Computed values

La3CuSnSe7 [P63] (-4.5% uniaxial strain along [11-20]) was studied in PET-MAD-S 1.6+D3(BJ) (machine-learned potential) (remark: doubtful), where its lowest zone-center optical phonon frequency (negative if imaginary) equals 22.80 cm-1.